r²SCAN predicts that a Zn atom (bonded to 4 O; 3.38 Å from the defect) at interstitial H (charge -1; as H on metal; nearest metals Zn at 1.6 Å, Zn at 1.8 Å, Ga at 3.0 Å, Zn at 3.4 Å and Zn at 3.4 Å) in amorphous InGaZnO4 (cooled at 3 K/ps) (remark: not checked against measurements; a learned potential made the glass; usually not the lowest form at this charge; includes a lasting rearrangement of the glass; without the cell's charged background, about 0.2 eV higher per unit of positive charge; with the core hole its sign may differ) has an initial-state Zn 1s binding-energy shift (relative to its element's mean in the defect-free film) of 0.34 eV and an initial-state Zn 1s binding-energy shift (relative to the same atom without the defect) of 0.08 eV.